formula; theory; density of electronic states g(E) within roughly 0.2 eV on either side of the Fermi level [states/eV per atom]; average electron speed at the Fermi level [10⁵ m/s]
WC-type molybdenum monocarbide; HSE03; 0.168; 6.224